Calculated properties

r2SCAN on r2SCAN+rVV10 geometries predicts that a free-standing (101) film of 6 cation layers cut from tetragonal (P42/nmc) ZrO2 (indexed on a 3.6 × 3.6 × 5.2 Å cell, bare, doped with 1 La for Zr and 1 interstitial H per 45 Å² cell, dopants in the second cation layer) (remark: not checked against measurements) has a solution energy (taking up hexagonal La2O3 and H2O and giving off monoclinic ZrO2) of -0.068 eV per La and a change on doping in the vacuum-level step (face near the dopants minus far face) of 0.02 eV.
harmonic transition-state theory on rev-vdW-DF2 predicts that the reaction CHCHCHCHCCH* + O* → CHCCHCHCCH* + OH* on Mo(111) (remark: this method missed its lab check on barriers) has a log10 of the forward rate constant in s⁻¹ (200 °C, per site at unit coverages) of 0.6, a log10 of the forward rate constant in s⁻¹ (300 °C, per site at unit coverages) of 2.7, a log10 of the forward rate constant in s⁻¹ (400 °C, per site at unit coverages) of 4.3 and a log10 of the backward rate constant in s⁻¹ (300 °C, per site at unit coverages) of -1.7.
rev-vdW-DF2//r2SCAN+rVV10 predicts that the reaction Mo(NtBu)2(NMe2)2 → Mo(NtBu)2(NMe2)* + NMe2* (Mo(NtBu)2(NMe2)2 = bis(tert-butylimido)bis(dimethylamido)molybdenum) at a full inhibitor layer of butylphosphonic acid (bound by BuPO3H2 → PC4H10O3* + ½ H2; 5.6 per nm²) on bare TiN(100) (1.78 nm² cell) (remark: not checked against measurements; a surface atom is drawn up, over an unknown barrier; from a constrained structure, not a true saddle; its electronic state is in doubt; the inhibitors move aside, over an unknown barrier) has a transition-state energy (relative to the separated reactants) of 9.20 eV, an activation barrier (from the adsorbed state) of 9.72 eV and a shift of the transition-state energy by the inhibitor (inhibited less uninhibited surface, each at its best site) of 11.38 eV.
LAK predicts that Pd2Be (I4/mmm) (remark: not checked against measurements) has a Fermi surface area summed over both spins of 33.2 Å⁻², a mean Fermi velocity of 9.77 ×10⁵ m/s and a density of states at the Fermi level of 0.265 states/(eV atom).
HSE06 ΔSCF on r2SCAN+rVV10 geometries predicts that an N atom (in C6H18HfN3; bonded to 2 C and Hf; one of 2 alike) of the adsorbed product of the step O-H* + Hf(NMe2)4 → O-Hf(NMe2)3* + HNMe2 on OH-terminated amorphous InGaZnO<sub>4</sub> (6.9 OH nm⁻²) (0.86 nm⁻² coverage) (remark: its lab check passed, but had no case like this; one small patch, and a learned potential made the glass; the surface is metastable, as it has a lower form; the product may have lower forms) has a core-level N 1s binding energy (from the vacuum level of the adsorbate-free surface, calibrated to one measured line) of 402.42 eV.
CCSD(T)//ωB97X-D3(BJ) predicts that gaseous Pt(PMe3) (name: (trimethylphosphine)platinum) (remark: not checked against measurements; more diffuse functions might bind the anion more) has an adiabatic electron affinity of 0.27 eV and an anion vertical detachment energy of 0.34 eV.
DD-PBE0 gives (N<sub>2</sub>)_i in amorphous In–Ga–Zn–O (In:Ga:Zn = 1:4:1) (site: beside a void, form at q = 0: N<sub>2</sub> molecule, metal bonds: none on either N, E<sub>C</sub> − E<sub>F</sub> = 0 eV, reference: N<sub>2</sub>(g)) (remark: a learned potential made the glass; not checked against measurements; without dispersion; one site in one model) a formation energy (charge 0) of 1.91 eV.
r2SCAN+rVV10 gives MeCpH adsorbed on hydroxylated α-Al2O3(0001), with 15.3 bridging OH per nm² (molecular adsorption, coverage 0.73 nm⁻²) a net Bader charge on the adsorbate of 0.03 e and a vacuum level shift on adsorption of -0.01 eV.
RPBE//r2SCAN+rVV10 gives the etch step *CuI + *I → CuI2(g) (the Cu is an adatom, and takes I from the terrace) on I-covered Cu(111) (1.1 I atoms per nm² on the terrace) (surface unit cell of 0.88 nm²) (remark: not checked against measurements; the open-shell product is less sure) a reaction energy (to the separated products) of 1.75 eV and a desorption energy of the gaseous product of 1.94 eV.
ωB97M-V//r2SCAN+rVV10 gives the reaction Zr(OCH3)* + F* + CH3OH(g) → Zr(OCH3)2* + HF(g) at a top Zr atom (originally bonded to 6 F) on (-111) crystal plane of beta-phase ZrF<sub>4</sub>, as a surface (surface unit cell of 1.80 nm²) (remark: not checked against measurements) a reaction energy of the ligand's uptake of 0.28 eV.
HSE06 on r2SCAN+rVV10 geometries gives a polar o-phase (Pca21) HfO<sub>2</sub> (101) film with 8 layers of metal ions and vacuum on both sides (polar axis along c, 1 O replaced by NH on each surface per 36 Å² cell) (remark: this method missed its lab check; it may have no barrier to the lower form; sensitive to the arrangement of H; only metastable; the k-mesh can miss a band edge) an ionisation energy (from the bulk band edge, polarization's positive face) of 5.97 eV and an ionisation energy (from the bulk band edge, polarization's negative face) of 7.92 eV.
r2SCAN + spin-orbit coupling + Boltzmann transport predicts that 4H hexagonal silver has a phonon-limited resistivity at 673 K (along a) of 4.55 μΩ cm, a phonon-limited resistivity at 673 K (along c) of 4.38 μΩ cm and a phonon-limited resistivity at 673 K (averaged over directions) of 4.49 μΩ cm.